Calculated properties

tetragonal Sr5Ge3 (strontium germanide) in #140, (112) face / r2SCAN (remark: on (112), next to Ge and Sr) / kinetic barrier to dissociation of surface-bound H2 with the r2SCAN meta-GGA 0.00 eV / E_ads(dissociated H2, adjacent fragments, r2SCAN) -0.89 eV / H2 dissociation TS energy (r2SCAN) -0.13 eV
tetragonal La4Cu3O4S4 in #121, (112) face / r2SCAN / surface energy γ 0.81 J m-2